formula	symmetry	theory	remark	formation energy [eV per atom]
MgIn2Se2S2	C2	MACE-MPA-0+D3(BJ) (machine-learned potential)	-	-0.82
Si2H8NO2P	P2_1/c	r²SCAN+D3(BJ)	doubtful: it relaxed to a cell whose proportions differ from the given one's by over 8%	-0.52
Sr2Mg2SiGa	P2_1/m	PET-OMAD-S (machine-learned potential)	-	-0.37
Hf3SiO8	I-42m	HSE06	-	-3.41